1. InGaZnO₄ (P2/m), Pt dopant on a Ga site (PtGa), cation-ordered structure, total magnetic moment 0 μB for q = +1 and 1 μB for q = 0: DFT-HSE06 (0/1+) level relative to the valence band maximum 1.33 eV, (0/1+) level's depth below the conduction band minimum 1.69 eV